Relaxed structures from a DFT study of an O vacancy near the interface of amorphous La2O3 on amorphous HfO2

They can include metastable forms and reference structures, such as a clean host or a free molecule. Learned potentials proposed many of the starting structures, and made any amorphous part.

A periodic cell (Hf40La36O133, charge -2), relaxed in HSE06:
209
Lattice="11 0 0 0 11 0 0 0 24.8596" pbc="T T T"
La 1.99 9.158 0.094
La 1.199 4.679 0.271
O 4.469 6.146 0.31
Hf 9.668 7.108 0.338
O 8.314 2.171 0.37
O 0.587 7.377 0.866
La 7.606 10.53 0.9
O 0.743 10.827 0.887
La 4.408 1.929 1.087
O 0.336 3.013 1.496
La 7.609 4.334 1.49
O 8.864 8.504 1.464
O 5.924 8.573 1.573
O 9.511 5.617 1.724
O 2.897 8.548 2.057
O 6.034 0.585 2.27
O 3.808 3.75 2.398
La 4.051 5.948 2.84
La 0.783 0.768 2.986
O 6.389 5.708 3.054
O 3.272 0.799 3.173
La 4.578 9.755 3.218
La 0.793 7.941 3.302
La 7.714 7.682 3.432
O 9.526 0.18 3.471
O 8.162 3.461 3.561
La 10.642 4.247 3.688
O 1.589 5.858 3.717
La 7.57 1.23 4.03
O 1.006 2.563 4.543
O 9.752 7.831 4.481
O 6.605 9.37 4.496
O 1.104 9.973 4.464
La 3.485 2.743 4.553
O 4.273 4.934 5.033
O 3.888 8.225 5.019
O 5.781 2.252 5.266
La 6.577 4.514 5.308
La 9.88 10.056 5.686
O 7.322 6.655 5.828
O 10.086 4.369 5.861
O 8.409 0.833 6.199
La 2.672 10.479 6.211
La 2.621 6.408 6.35
O 0.677 7.594 6.591
La 5.69 8.271 6.552
La 9.608 6.543 6.66
O 2.845 1.941 6.764
La 0.522 2.647 6.948
O 5.098 10.497 7.117
O 0.58 10.887 7.131
La 6.553 1.259 7.454
O 1.713 4.538 7.642
O 9.137 8.784 7.665
O 6.434 3.608 7.83
O 3.047 8.816 7.822
O 4.318 5.897 7.888
La 3.907 3.529 8.296
La 0.662 8.916 8.543
O 9.581 5.811 8.929
O 5.885 8.184 9.087
O 0.351 2.44 9.37
La 4.34 10.075 9.396
O 4.566 1.443 9.522
O 7.397 0.212 9.573
La 7.606 4.782 9.553
La 8.027 8.969 9.704
La 0.641 5.031 9.921
O 1.723 7.122 9.939
La 4.013 6.72 9.98
O 2.074 10.413 10.001
La 9.64 0.968 10.288
O 2.856 4.109 10.33
O 10.23 9.606 10.359
O 8.527 3.037 10.569
La 2.041 1.485 10.788
O 5.793 4.183 11.119
La 6.215 1.872 11.346
O 3.926 8.643 11.528
O 7.929 5.803 11.771
La 1.311 8.848 11.799
O 0.013 1.46 12.149
O 7.633 9.422 12.243
O 3.836 1.797 12.319
O 4.441 6.005 12.309
O 10.826 7.032 12.307
O 0.903 4.617 12.411
O 8.434 1.112 12.465
La 3.18 4.04 12.697
La 9.481 3.324 12.863
Hf 6.34 5.213 12.854
O 1.98 10.777 13.012
La 8.722 7.584 13.069
O 7.116 3.326 13.301
Hf 4.269 7.807 13.339
O 2.277 7.419 13.53
O 5.92 0.816 13.58
O 6.247 7.237 13.649
Hf 7.78 10.764 13.701
Hf 0.73 6.187 13.843
Hf 0.257 0.488 13.968
Hf 3.643 0.556 13.975
O 4.309 9.601 14.344
O 1.805 1.954 14.382
O 5.176 4.45 14.492
O 10.277 2.139 14.748
O 10.612 4.627 14.723
O 7.881 5.805 14.72
Hf 6.255 2.472 14.943
O 2.299 4.892 14.88
O 10.24 7.265 14.983
O 4.259 2.047 15.142
O 7.727 9.07 15.3
O 4.47 7.222 15.46
O 7.472 0.891 15.624
Hf 1.024 3.305 15.597
Hf 6.588 7.085 15.769
Hf 9.842 9.201 15.839
O 8.054 3.374 16.003
O 2.797 10.907 15.964
O 0.127 0.042 16.119
Hf 9.353 5.453 16.137
Hf 4.01 4.731 16.155
Hf 4.027 9.148 16.365
O 5.212 0.042 16.548
Hf 9.351 1.387 16.457
O 2.738 3.28 16.809
O 5.416 3.061 16.937
O 0.166 5.879 17.038
O 8.396 7.058 17.014
Hf 6.916 10.28 17.059
Hf 3.788 1.491 17.208
O 10.812 2.827 17.184
O 5.877 5.579 17.171
O 2.321 8.371 17.178
O 5.861 8.503 17.167
O 8.918 10.506 17.394
Hf 1.505 10.295 17.537
O 3.323 5.963 17.615
O 10.861 8.975 17.631
Hf 7.178 3.584 17.852
O 8.783 4.816 18.059
O 1.904 1.277 18.178
O 8.065 1.815 18.182
Hf 1.413 6.606 18.294
O 3.559 10.284 18.279
Hf 4.855 6.233 18.924
O 1.444 4.553 19.041
O 6.304 10.317 18.998
Hf 0.617 2.635 19.112
Hf 8.902 6.507 19.109
O 4.663 1.666 19.169
O 8.496 8.496 19.157
Hf 9.919 9.952 19.29
O 10.24 0.976 19.358
O 0.998 10.103 19.543
O 6.886 6.502 19.63
O 10.853 7.013 19.694
O 4.493 4.556 19.84
O 7.066 3.36 19.861
Hf 4.513 10.765 19.946
O 4.835 7.937 20.049
O 2.772 6.651 20.107
Hf 6.739 8.62 20.142
Hf 8.51 1.806 20.344
O 9.976 3.295 20.306
Hf 5.304 2.827 20.79
Hf 2.463 4.684 20.824
O 8.454 10.679 20.768
O 1.765 2.642 20.852
O 3.201 9.643 21.192
O 9.091 5.839 21.277
O 10.357 9.139 21.279
O 5.763 9.922 21.421
O 0.682 5.226 21.537
Hf 1.257 9.928 21.471
O 4.153 1.046 21.667
O 6.742 1.664 21.664
Hf 3.648 7.637 21.816
O 7.617 7.933 21.797
Hf 10.819 7.025 21.917
O 3.777 3.501 22.032
Hf 10.134 4.027 22.238
O 6.151 4.232 22.313
O 9.133 2.168 22.416
O 1.562 8.114 22.423
Hf 7.392 5.93 22.484
Hf 8.595 9.566 22.529
O 3.034 5.844 22.607
O 1.128 0.44 22.678
O 5.418 6.685 22.69
Hf 2.51 2.017 22.792
Hf 5.017 10.7 23.125
O 0.664 3.119 23.368
O 8.421 4.371 23.397
O 9.733 8.08 23.384
Hf 7.294 2.555 23.489
Hf 4.539 4.762 23.612
O 10.612 5.733 23.676
O 4.136 8.812 23.675
O 6.722 9.423 23.844
O 9.092 10.732 23.981
O 3.396 0.577 24.137
O 6.084 0.966 24.216
O 3.097 3.392 24.376
O 7.455 6.609 24.442
La 10.506 1.421 24.559
Hf 5.713 7.732 24.645
O 5.887 3.609 24.78

A periodic cell (Hf40La36O133, charge -2), relaxed in HSE06:
209
Lattice="11 0 0 0 11 0 0 0 24.8596" pbc="T T T"
La 1.986 9.179 0.09
La 1.209 4.699 0.252
O 4.463 6.146 0.318
Hf 9.665 7.118 0.339
O 8.306 2.17 0.373
O 0.586 7.39 0.857
La 7.606 10.54 0.895
O 0.734 10.841 0.892
La 4.415 1.936 1.086
O 0.336 3.036 1.487
La 7.604 4.341 1.481
O 8.872 8.52 1.468
O 5.925 8.568 1.585
O 9.501 5.637 1.734
O 2.895 8.572 2.053
O 6.037 0.59 2.272
O 3.846 3.755 2.407
La 4.056 5.964 2.849
La 0.793 0.778 2.987
O 6.399 5.715 3.061
O 3.279 0.804 3.188
La 4.586 9.76 3.217
La 0.79 7.953 3.284
La 7.723 7.692 3.428
O 9.542 0.191 3.49
O 8.157 3.459 3.548
La 10.649 4.271 3.652
O 1.599 5.872 3.676
La 7.576 1.228 4.032
O 1.022 2.59 4.514
La 3.499 2.759 4.546
O 9.759 7.84 4.484
O 6.631 9.393 4.5
O 1.117 9.977 4.463
O 4.285 4.941 5.05
O 3.929 8.207 4.996
O 5.798 2.263 5.283
La 6.6 4.523 5.282
La 9.888 10.057 5.685
O 10.078 4.39 5.827
O 7.334 6.665 5.823
O 8.425 0.841 6.206
La 2.683 10.512 6.199
La 2.645 6.455 6.365
La 5.718 8.283 6.549
O 0.675 7.592 6.598
La 9.609 6.549 6.666
O 2.851 1.952 6.758
La 0.511 2.686 6.9
O 5.123 10.504 7.124
O 0.595 10.889 7.122
La 6.576 1.264 7.457
O 1.736 4.561 7.614
O 9.149 8.786 7.689
O 3.055 8.822 7.775
O 6.455 3.609 7.855
O 4.339 5.911 7.902
La 3.935 3.56 8.238
La 0.669 8.934 8.528
O 9.6 5.738 8.922
O 5.897 8.193 9.104
O 0.304 2.471 9.263
La 4.339 10.055 9.385
O 4.561 1.451 9.507
O 7.406 0.258 9.618
La 7.627 4.753 9.574
La 8.028 9.028 9.748
La 0.679 5.039 9.888
O 1.758 7.112 9.909
La 4.055 6.702 10.013
O 2.09 10.402 9.969
La 9.718 1.016 10.299
O 2.852 4.036 10.306
O 10.249 9.654 10.367
La 2.093 1.546 10.626
O 8.449 2.945 10.657
O 5.764 4.207 11.11
La 6.177 1.875 11.295
O 3.922 8.635 11.518
O 7.931 5.787 11.77
La 1.301 8.837 11.767
O 0.188 1.747 12.023
O 7.641 9.444 12.238
O 3.766 1.696 12.322
O 4.398 5.997 12.348
O 10.823 7.06 12.319
O 0.938 4.7 12.412
La 3.146 3.992 12.719
O 9.016 0.943 12.781
La 9.534 3.411 12.865
Hf 6.329 5.208 12.854
La 8.721 7.593 13.082
O 1.714 10.709 13.065
O 7.17 3.345 13.272
Hf 4.262 7.829 13.348
O 6.179 0.904 13.442
O 6.241 7.236 13.645
O 2.266 7.48 13.562
Hf 10.93 0.535 13.817
Hf 7.843 10.711 13.792
Hf 0.749 6.221 13.86
Hf 3.34 0.54 13.984
O 4.224 9.654 14.323
O 1.752 1.951 14.372
O 5.16 4.399 14.469
O 10.624 4.656 14.73
O 7.879 5.814 14.735
O 10.254 2.192 14.798
Hf 6.274 2.439 14.885
O 2.301 4.896 14.88
O 10.254 7.297 14.993
O 4.302 1.916 15.089
O 7.71 9.07 15.317
O 4.48 7.264 15.454
Hf 1.006 3.295 15.603
O 7.431 0.87 15.675
Hf 6.587 7.094 15.777
Hf 9.829 9.235 15.858
O 8.045 3.35 16.003
O 2.779 10.917 16.007
O 0.135 10.963 16.042
Hf 9.354 5.473 16.146
Hf 4.014 4.717 16.152
Hf 4.02 9.166 16.371
Hf 9.329 1.389 16.479
O 5.199 10.996 16.592
O 2.756 3.253 16.764
O 5.39 3.052 16.91
O 8.397 7.075 17.021
O 0.153 5.891 17.057
Hf 6.91 10.27 17.101
Hf 3.8 1.478 17.194
O 10.812 2.828 17.201
O 5.87 5.573 17.156
O 2.31 8.381 17.177
O 5.853 8.486 17.2
O 8.917 10.501 17.416
Hf 1.484 10.306 17.547
O 3.317 5.963 17.602
O 10.86 8.976 17.673
Hf 7.151 3.579 17.831
O 8.756 4.821 18.049
O 1.9 1.287 18.178
O 8.032 1.808 18.195
Hf 1.41 6.626 18.298
O 3.538 10.274 18.306
Hf 4.846 6.241 18.915
O 1.449 4.549 19.036
O 6.297 10.319 19.029
Hf 0.615 2.632 19.119
Hf 8.894 6.508 19.11
O 4.66 1.667 19.171
O 8.487 8.498 19.176
O 10.224 0.986 19.341
Hf 9.914 9.957 19.308
O 6.875 6.505 19.623
O 0.991 10.137 19.568
O 10.845 7.011 19.704
O 4.485 4.567 19.835
O 7.053 3.375 19.851
Hf 4.501 10.771 19.957
O 2.757 6.657 20.106
O 4.822 7.929 20.064
Hf 6.724 8.612 20.153
Hf 8.499 1.818 20.336
O 9.968 3.3 20.309
Hf 5.301 2.836 20.782
Hf 2.456 4.686 20.821
O 8.456 10.695 20.783
O 1.761 2.644 20.861
O 3.195 9.646 21.214
O 9.082 5.839 21.283
O 10.352 9.14 21.29
O 5.754 9.918 21.434
O 0.677 5.227 21.538
Hf 1.251 9.933 21.486
O 4.147 1.051 21.676
O 6.738 1.676 21.658
Hf 3.639 7.638 21.825
O 7.606 7.933 21.807
Hf 10.813 7.029 21.918
O 3.776 3.509 22.031
Hf 10.127 4.032 22.24
O 6.152 4.238 22.313
O 9.127 2.177 22.421
O 1.554 8.113 22.431
Hf 7.39 5.933 22.497
Hf 8.587 9.572 22.532
O 3.025 5.845 22.613
O 1.124 0.446 22.693
O 5.413 6.684 22.702
Hf 2.508 2.022 22.794
Hf 5.008 10.698 23.132
O 0.662 3.128 23.367
O 8.419 4.376 23.412
O 9.719 8.079 23.384
Hf 7.291 2.558 23.485
Hf 4.539 4.766 23.61
O 10.607 5.738 23.679
O 4.13 8.81 23.685
O 6.716 9.425 23.854
O 9.094 10.736 23.981
O 3.391 0.576 24.148
O 6.081 0.97 24.213
O 3.099 3.393 24.378
O 7.45 6.612 24.456
La 10.501 1.436 24.561
Hf 5.707 7.733 24.655
O 5.884 3.613 24.778

A periodic cell (Hf40La36O133, charge +1, net moment 1 μB), relaxed in HSE06:
209
Lattice="11 0 0 0 11 0 0 0 24.8596" pbc="T T T"
La 1.97 9.177 0.102
La 1.193 4.667 0.329
O 4.423 6.169 0.275
Hf 9.664 7.116 0.343
O 8.283 2.192 0.369
O 0.575 7.391 0.852
La 7.588 10.529 0.92
O 0.735 10.847 0.889
La 4.357 1.956 1.102
O 0.318 3.003 1.498
La 7.581 4.384 1.476
O 8.85 8.5 1.457
O 5.896 8.602 1.551
O 9.532 5.601 1.68
O 2.873 8.553 2.052
O 5.982 0.606 2.233
O 3.673 3.802 2.347
La 3.997 6.003 2.812
La 0.734 0.81 2.985
O 6.342 5.737 3.024
O 3.231 0.84 3.175
La 4.533 9.787 3.21
La 0.746 7.99 3.288
O 9.463 0.187 3.372
La 7.672 7.714 3.432
O 8.148 3.535 3.546
La 10.606 4.294 3.679
O 1.551 5.916 3.72
La 7.535 1.296 3.947
La 3.432 2.797 4.529
O 9.72 7.867 4.481
O 6.541 9.388 4.465
O 1.046 10.026 4.49
O 0.943 2.591 4.566
O 4.228 4.967 4.99
O 3.844 8.237 4.99
O 5.762 2.326 5.24
La 6.53 4.579 5.259
La 9.832 10.093 5.643
O 10.082 4.452 5.843
O 7.282 6.718 5.781
O 8.331 0.796 6.059
La 2.611 10.619 6.2
La 2.569 6.45 6.263
La 5.643 8.322 6.5
O 0.614 7.59 6.624
La 9.542 6.573 6.661
O 2.81 2.008 6.759
La 0.439 2.752 6.945
O 5.08 10.579 7.108
O 0.488 10.982 7.196
La 6.609 1.32 7.38
O 1.694 4.602 7.667
O 9.096 8.846 7.664
O 4.271 6 7.801
O 2.973 8.96 7.779
O 6.36 3.661 7.894
La 3.903 3.578 8.232
La 0.638 8.951 8.493
O 9.591 5.75 8.936
O 5.851 8.263 9.063
La 4.323 10.124 9.309
O 0.486 2.56 9.504
La 7.825 4.457 9.537
O 7.339 0.234 9.576
O 4.439 1.496 9.624
La 8.007 9.016 9.638
La 0.739 5.113 9.856
La 4.101 6.74 9.904
La 9.78 0.972 9.969
O 1.801 7.237 9.973
O 2.045 10.474 10.054
O 3.002 4.286 10.325
O 10.224 9.558 10.364
La 2.115 1.521 10.811
O 8.531 2.64 10.932
O 5.935 4.053 11.198
La 6.191 1.755 11.284
O 3.973 8.684 11.554
La 1.399 8.866 11.718
O 8.115 5.737 11.825
O 10.901 1.245 12.175
O 4.602 5.984 12.268
O 10.886 7.11 12.311
O 7.837 9.78 12.323
O 3.888 1.717 12.418
O 0.975 4.626 12.374
La 3.316 4.071 12.632
Hf 6.518 5.127 12.837
La 9.716 3.217 12.888
La 8.797 7.681 12.967
O 2.01 10.797 13.205
Hf 4.329 7.745 13.275
O 7.316 3.268 13.385
O 2.326 7.425 13.488
O 6.167 0.788 13.608
O 6.364 7.276 13.609
Hf 0.805 6.14 13.766
Hf 3.84 0.397 13.993
Hf 7.976 10.757 13.995
Hf 0.311 0.503 14.093
O 9.949 9.771 14.182
O 9.356 1.325 14.369
O 5.273 4.367 14.438
O 4.436 9.482 14.399
O 1.11 2.258 14.591
O 10.599 4.576 14.685
O 2.422 4.989 14.818
O 7.893 5.797 14.804
Hf 6.345 2.47 14.964
O 10.315 7.199 14.966
O 4.255 1.958 15.1
O 7.657 9.121 15.326
O 4.526 7.061 15.407
Hf 6.601 7.133 15.699
O 7.432 0.808 15.842
Hf 1.131 3.701 15.928
O 2.723 10.874 15.893
O 8.117 3.296 16.103
Hf 4.153 4.875 16.078
Hf 9.411 5.467 16.105
Hf 9.745 8.866 16.086
O 10.965 0.075 16.196
Hf 3.968 9.117 16.393
O 5.111 10.982 16.533
Hf 9.28 1.447 16.789
O 2.92 3.412 16.809
O 0.416 5.67 16.847
O 5.472 3.063 16.873
O 8.619 7.253 16.929
O 10.692 2.93 17.148
Hf 6.816 10.268 17.143
Hf 3.797 1.531 17.182
O 5.952 5.592 17.169
O 2.248 8.386 17.156
O 5.8 8.458 17.172
O 8.836 10.384 17.432
Hf 1.456 10.368 17.541
O 3.362 6.034 17.578
O 10.882 8.922 17.725
Hf 7.123 3.699 17.873
O 1.873 1.386 18.033
O 8.763 4.949 18.016
O 7.879 1.823 18.256
Hf 1.448 6.594 18.275
O 3.477 10.314 18.275
Hf 4.829 6.245 18.942
O 10.109 1.047 18.975
O 1.438 4.505 18.974
O 6.253 10.305 19.047
O 4.64 1.679 19.141
Hf 0.592 2.636 19.142
Hf 8.893 6.504 19.25
O 8.472 8.483 19.227
Hf 9.853 10 19.319
O 6.837 6.502 19.636
O 10.865 6.937 19.619
O 0.911 10.329 19.567
O 4.459 4.547 19.806
O 7.047 3.457 19.872
O 2.732 6.628 20.042
Hf 4.458 10.783 19.964
O 4.778 7.934 20.062
Hf 6.677 8.59 20.181
O 9.96 3.258 20.309
Hf 8.436 1.859 20.371
O 1.725 2.611 20.824
Hf 5.273 2.85 20.786
Hf 2.442 4.673 20.805
O 8.541 10.771 20.79
O 3.144 9.637 21.14
O 10.35 9.086 21.236
O 9.072 5.853 21.273
O 5.724 9.926 21.422
O 0.648 5.194 21.483
Hf 1.222 9.935 21.472
O 6.722 1.687 21.627
O 4.132 1.049 21.653
Hf 3.625 7.648 21.841
O 7.592 7.935 21.808
Hf 10.843 7.008 21.948
O 3.733 3.496 22.007
Hf 10.126 4.022 22.276
O 6.113 4.236 22.312
O 9.093 2.191 22.42
O 1.55 8.111 22.421
O 3.008 5.841 22.546
Hf 7.357 5.933 22.505
Hf 8.594 9.56 22.551
O 1.096 0.432 22.68
O 5.391 6.693 22.676
Hf 2.483 2.012 22.807
Hf 5.005 10.714 23.136
O 0.643 3.111 23.37
O 8.403 4.394 23.403
O 9.726 8.078 23.372
Hf 7.263 2.569 23.51
Hf 4.504 4.766 23.614
O 10.625 5.735 23.645
O 4.11 8.821 23.643
O 6.71 9.435 23.828
O 9.082 10.723 23.989
O 3.376 0.593 24.123
O 6.07 0.987 24.196
O 3.07 3.397 24.353
O 7.422 6.618 24.444
La 10.477 1.425 24.587
Hf 5.689 7.748 24.643
O 5.853 3.631 24.777
